Computed values

LaMgCo2Ge2 (P4mm) was studied in r2SCAN, where its average Bader volume per La atom equals 23.6 Å^3, its average Bader volume per Mg atom equals 8.5 Å^3, its average Bader volume per Co atom equals 14.6 Å^3 and its average Bader volume per Ge atom equals 25.0 Å^3.
ZrTiPd2Sn2 (Pm) was studied in r2SCAN, where its average Bader volume per Zr atom equals 15.3 Å^3, its average Bader volume per Ti atom equals 11.9 Å^3, its average Bader volume per Pd atom equals 23.3 Å^3 and its average Bader volume per Sn atom equals 24.7 Å^3.
Within r2SCAN, Hf5Zn (P4/mmm) is found to have an average Bader volume per Hf atom of 21.2 Å^3 and an average Bader volume per Zn atom of 20.0 Å^3.
Mg30ZnCoO32 (P4/mmm) was studied in r2SCAN+U, where its average Bader volume per Mg atom equals 4.5 Å^3, its average Bader volume per Zn atom equals 8.4 Å^3, its average Bader volume per Co atom equals 8.8 Å^3 and its average Bader volume per O atom equals 13.9 Å^3.